DFT results

gaseous MoO2(Me-amd)2 (name: bis(N,N'-dimethylacetamidinato)dioxomolybdenum) was studied in ωB97X-D3(BJ), where its θ$_{max}$(N–Mo–O) equals 152 degrees and its θ_O-Mo-O equals 108 degrees.